Calculated properties

amorphous SiO2 with 4.1×10¹⁴ OH/cm², MoCl5 adsorbed on a full inhibitor layer of 1,3-diisopropylimidazol-2-ylidene (bound by IiPr + H* → C9H17N2*; 0.7 per nm²), 1.45 nm² supercell, gas pressure 10 Pa; transition-state theory on HSE06-D3(BJ)//r2SCAN+rVV10 (remark: not checked against measurements; one patch of a glass that a learned potential made; the slab has a lower form; with estimated vibrations); log10 of the equilibrium fractional coverage by the intact molecule, ignoring reactions (400 °C) 0.0